Simulation summary

With r2SCAN+rVV10, we obtain for CuPdBa2 in P6_3/mmc a volumetric mass density of 5.11 g/cm3, an energy relative to competing phases of 13 meV per atom, a cohesive energy per atom of 3.56 eV/atom and an electronic DOS g(EF) of 0.96 per eV per atom.
Calculations on SnPt2O6 in Pm with HSE yield a magnetic moment per atom of 0.00 μB per atom.
Calculations on Ag2SrKSb2 in P-3m1 with r²SCAN yield a volume of 30.8 Å^3/atom.
Calculations on Zn2BeO3 in Imm2 with r2SCAN+rVV10 yield a computed energy band gap of 2.28 eV.